Computed values

Formula	System	Theory	Remark	Core-level As 3d5/2 binding-energy shift (relative to the substrate's own line) [eV]
bare GaAs (110) substrate	surface As atom (bonded to H and 3 Ga; 0.4 Å below the adsorbate-free surface's top heavy atom) beside the adsorbed product of the step H2O → OH* + H* (H2O dissociates at a bond to H), adsorbate coverage of 0.74 per nm²	PBEsol ΔSCF on r2SCAN+rVV10 geometries	its lab check passed, but had no case like this; the product may have lower forms	0.51